Computed values

## m-ZrO2 (-111) slab in vacuum (P21/c, 5 cation layers), 3 HCl(ads) per side per cell, cell area 44 Å²
r²SCAN+rVV10 results
remark: not checked against measurements; sensitive to the arrangement of H; the k-mesh can miss a band edge
depth of the bulk conduction band minimum below the mean vacuum level of the two faces: 4.63 eV

## isolated slab with 8 metal-atom layers built from bulk ferroelectric Pca21 Hf0.5Zr0.5O2 in the (101) orientation, polar axis c, Hf and Zr in alternate planes, with 1 × (O replaced by N on the positive face and O replaced by F on the negative face) per 37 Å² cell
HSE06 on r²SCAN+rVV10 geometries results
remark: not checked against measurements; the k-mesh can miss a band edge
electron affinity of the P+ face measured from the bulk E_C: 1.90 eV
bulk-based EA of the negatively polarized surface: 2.50 eV

## m-HfO2 (-101) slab in vacuum (P21/c, 8 cation layers), 3 O_ads (peroxide)/35 Å² on each face
r²SCAN+rVV10 results
remark: not checked against measurements; the k-mesh can miss a band edge
depth of the bulk conduction band minimum below the mean vacuum level of the two faces: 3.90 eV

## isolated TiO2(101) slab of 4 cation layers cleaved from bulk anatase (I41/amd), under -2% biaxial strain, clean surfaces
one-shot HSE06 on r²SCAN+rVV10 orbitals and geometries results
remark: not checked against measurements; one-shot gaps come out too wide in this compound; the k-mesh can miss a band edge
depth of the bulk conduction band minimum below the mean vacuum level of the two faces: 4.29 eV